DFT results

1. Zn2SeTe (P-4m2): PBE+D4 computed band gap 0.98 eV [observed: ZnSe0.5Te0.5 (alloy, F-43m): band gap 2.12 eV]